Within TASK, In-for-As substitution near the interface of HfO2 with In-terminated InAs(001) (5.0 Å into the InAs from interface 2, the lower cation-terminated (001) face of InAs against HfO2, at a site bonded to 4 In) (remark: one site in one model; the same calculation in HSE06 missed its lab check) is found to have a defect transition level (+1/0) above EV of InAs of 0.12 eV and a defect transition level (0/-1) above EV of InAs of 0.40 eV.